Calculated properties

1. conversion of cyclo[CH(SiCl2)CHCHCHCH](ads) to Cp(ads) and SiCl2(ads) on TiSi(210) terminated by silicon (cell setting b < c < a): harmonic transition-state theory on optB88-vdW//rev-vdW-DF2 (remark: the same calculation in rev-vdW-DF2 missed its lab check on barriers; the saddle has no imaginary mode on a rigid slab; the saddle is mainly another motion than the bond's breaking) log₁₀ of the forward rate constant k_f (s⁻¹) at 200 °C 7.6, log₁₀ of the forward rate constant k_f (s⁻¹) at 300 °C 8.3, log₁₀ of the forward rate constant k_f (s⁻¹) at 400 °C 8.8, log10 of the site-normalized backward rate constant in s⁻¹ at unit coverages, 300 °C 6.5
2. a Si dangling bond (backed by two O and one Ge) with added OH near the interface of SiO2 on Ge(001), 1.1 Å into the amorphous SiO2 from interface 2: HISS (remark: one site in one model; shallow levels aren't counted; a lower structure may be missing) stable charge q for E_V ≤ E_F ≤ E_C of Ge 0.00 e
3. the aqueous cleavage of the Si-H bond of SiH(SiH3)2-H (a cluster model of silicon) by F⁻ with NH4⁺, 3 further explicit waters, etchant at 1 mol/L, its parts already together, associative path: r2SCAN-D4/SMD//B3LYP-D4 (remark: this method missed its lab check) complexation free energy at 25 °C (reactant complex minus separated reactants) 27.3 kJ/mol, G_rel of the 1st TS (forming Si–F bond, 25 °C, zero at separated reactants) 70.3 kJ/mol, ΔG(INT) vs. separated reactants (adduct, 25 °C) 63.0 kJ/mol, Gibbs free energy ΔG at 25 °C of the second transition state, in which the Si–H bond breaks and hydrogen is transferred, referenced to infinitely separated reactants 88.1 kJ/mol, Gibbs energy ΔG of the post-reactive complex relative to the reactants at infinite separation (25 °C) -1.9 kJ/mol
4. InGaZnO4 quenched into the amorphous state at 270 K ps⁻¹, Ga atom (bonded to 5 O; to 4 O without the defect; 3.98 Å from the defect) at an O vacancy holding one H (charge -1; as H on metal; the missing O was bonded to 1 In and 3 Zn; nearest metals In at 1.6 Å, In at 1.8 Å, Zn at 2.0 Å, Zn at 3.6 Å and In at 3.9 Å): HSE06 on r2SCAN geometries (remark: such values missed their lab check; a learned potential made the glass; metals trap two of the electrons, and in HSE06 such forms are almost never as stable as charge +1; includes a lasting rearrangement of the glass; the sign means little, as η is near 1) C_Q(⁷¹Ga) 20.3 MHz